First-principles data

## gaseous SiFClBr2, name: dibromochlorofluorosilane
ωB97X-D3(BJ) results
Cl–Si–F angle: 108 deg